{"compound": "InGa2AlO6", "space_group": "R3", "system": "neutral In-on-Ga antisite (site 2 of 2), 40-atom cell, from the pure elements", "method": "SevenNet-0 (machine-learned potential)", "defect formation energy [eV]": 1.2}
{"compound": "Ge3 Si2 Sn1", "space_group": "#119", "system": "neutral tin antisite on the germanium site (next to 2 Si and 2 Sn), +1% biaxial (001) strain, 54-atom supercell, elemental reference states", "method": "DFT-r2SCAN", "defect formation energy [eV]": 0.4}
{"compound": "ordered W₀.₅Mo₀.₅O₃", "space_group": "#85", "system": "neutral vacant molybdenum site, simulation box of 32 atoms", "method": "DFT-r2SCAN", "total magnetization of the cell [Bohr magnetons]": 6}
{"compound": "ordered Rb₀.₅K₁.₅SeBr₃Cl₃", "space_group": "#160", "method": "PBE+D3(BJ)", "volume per atom [A^3/atom]": 29}
{"compound": "Nb1 S4 Ti1", "space_group": "#2", "method": "PBE+D3(BJ)", "ρ [g/cm³]": 4.116, "mean nearest-neighbour distance [Å]": 2.425, "mean Nb–neighbor distance (6 nearest neighbors) [Å]": 2.455}
{"compound": "Al2 Ba3 Si2", "system": "(010) surface slab, about 10 Å thick, with lanthanum in place of the outermost barium", "method": "DFT-r2SCAN", "calculated electronic band gap [eV]": 0.0}
{"compound": "Ag1 S3 Ta1", "space_group": "#63", "system": "(110) face, 13.2 Å thick", "method": "DFT-PBE", "surface energy [J/m²]": 0.8}
{"compound": "Al1 Co1 W1", "space_group": "#151", "system": "(0001) face, 4.3 Å thick", "method": "DFT-r2SCAN", "N(E) within ~0.2 eV of E_F [states/eV per atom]": 0.604}
{"compound": "Mo1 S10 Ta4", "space_group": "#8", "system": "ultrathin sheet, 1-layer", "method": "PBE+D3(BJ)", "E_vac − E_F [eV]": 5.9}
{"compound": "K1 Pt2 Se3", "space_group": "#166", "method": "LAK", "volume per atom [A^3/atom]": 26}
{"compound": "AuCu3Sn4", "space_group": "P-3m1", "system": "(10-10) surface, 11.0 Å film", "method": "DFT-PBE", "N(E) within ~0.2 eV of E_F [states/eV per atom]": 0.471}
{"compound": "Ga2TeS", "system": "sheet", "method": "DFT-r2SCAN", "unit-cell edge length a [Å]": 3.851, "mean nearest-neighbour distance [Å]": 2.470, "distance between the outermost atomic planes [Å]": 4.746, "mean Te–neighbor distance (3 nearest neighbors) [Å]": 2.607}
{"compound": "Co2 Sn2 Th1", "space_group": "#129", "method": "DFT-PBEsol", "remark": "without LO-TO splitting", "highest phonon wavenumber at q = 0 (without LO–TO splitting) [cm^-1]": 272}
{"compound": "Al4 Cu1 Ru1", "space_group": "#123", "method": "DFT-PBEsol", "unit-cell edge length a [Å]": 4.112, "unit-cell edge length c [Å]": 5.783, "ρ [g/cm³]": 4.629, "mean nearest-neighbour distance [Å]": 2.510, "shortest nearest-neighbor distance [Å]": 2.509}
{"compound": "Bi3 Sb1 Se1 Te5", "space_group": "#8", "system": "ultrathin sheet, thickness of 2 layers", "method": "rVV10", "remark": "doubtful", "VBM depth below vacuum [eV]": 5.4}
{"compound": "C40 CrSi₂", "space_group": "#180", "system": "(0001) face, 4.2 Å thick", "method": "DFT-r2SCAN", "remark": "doubtful", "surface energy [J/m²]": 2.1}
{"compound": "In2GaP2Bi", "space_group": "P3m1", "system": "Ge substituting for Bi, 1 in 4", "method": "DFT-PBEsol", "remark": "doubtful", "energy of substitution [eV]": -0.3}
{"compound": "Au1 O2 Y1", "space_group": "#194", "system": "fluorine incorporated on the oxygen sublattice, 1-in-16 doping, with -1.5% equibiaxial strain parallel to (0001)", "method": "SevenNet-l3i5 (machine-learned potential)", "energy of substitution [eV]": -0.2}
{"compound": "Mg2GeSiO6", "space_group": "R3", "system": "neutral Ge vacancy, 40-atom cell", "method": "DFT-PBE", "total magnetization of the cell [Bohr magnetons]": 3.999, "largest on-site spin moment [Bohr magnetons]": 0.470}
{"compound": "CsAgCl2", "space_group": "Cmcm", "system": "(001) surface, 8.7 Å film", "method": "HSE06@PBE", "VBM depth below vacuum [eV]": 6.6}
{"compound": "Bi3 Lu3 Ni1 Pt2", "space_group": "#44", "system": "(010) face, 13.7 Å thick", "method": "DFT-PBEsol", "surface energy [J/m²]": 1.2}
{"compound": "ordered In₀.₄Ga₀.₄Al₀.₂Sb₀.₄As₀.₆", "space_group": "#8", "method": "DFT-PBE", "volume per atom [A^3/atom]": 28}
{"compound": "Br2 H4 Mn1 O2", "space_group": "#12", "method": "DFT (LDA)", "remark": "not the ground state; doubtful: it includes the strain energy of another functional's geometry", "formation energy per atom [eV/atom]": -1.2}
{"compound": "Al2 As1 In1 P2", "space_group": "#156", "system": "cadmium incorporated on the indium sublattice, dopant: Cd, 25%", "method": "DFT-PBEsol", "remark": "doubtful: the moment doesn't fit the electron count, so bands are partly filled on this k-mesh", "total magnetization of the cell [Bohr magnetons]": 0.555, "largest on-site spin moment [Bohr magnetons]": 0.062}
{"compound": "MgSnP2", "space_group": "P3m1", "system": "O substituting for P (next to 1 Mg and 3 Sn), 1 in 18", "method": "DFT-PBE", "remark": "doubtful", "total magnetization of the cell [Bohr magnetons]": 0.499, "largest on-site spin moment [Bohr magnetons]": 0.038}
{"compound": "Ga3AlN2P2", "space_group": "Cm", "method": "DFT-PBE", "effective mass of electrons [m₀]": 0.14}
{"compound": "CuPt-ordered InGaAs2", "space_group": "R3m", "method": "PET-OMAD-S (machine-learned potential)", "volume per atom [A^3/atom]": 26}
{"compound": "TaSi3C4", "space_group": "P3m1", "system": "(11-20) surface, 6.3 Å film", "method": "DFT-PBEsol", "electron affinity [eV]": 4.2}
{"compound": "ordered InTe₀.₂₅Se₀.₅S₀.₂₅", "space_group": "#160", "system": "neutral vacant indium site (site 3 of 4), simulation box of 32 atoms", "method": "PBE+D3(BJ)", "mean outward NN displacement Δr around the defect [Å]": -0.733, "greatest distance moved by any host atom [Å]": 1.320}
{"compound": "As3 Mg2 Sn2", "space_group": "#160", "system": "(11-20) face, 6.1 Å thick", "method": "DFT-r2SCAN", "E_vac − E_F [eV]": 4.4}
{"compound": "Cd1 Pb1 S1 Te1", "space_group": "#160", "system": "bismuth incorporated on the lead sublattice, substitution level 1/7", "method": "optB88-vdW", "remark": "doubtful", "energy of substitution [eV]": 0.6}
{"compound": "lonsdaleite (C)", "system": "(10-11) face, 12.5 Å thick hydrogen-passivated film", "measured": "bulk C (diamond, Fd-3m): smallest direct gap = 7.2 eV (298 K)", "method": "non-SCC DFTB+LJ (tight binding)", "calculated lowest direct band-gap energy E_dir [eV]": 7.756}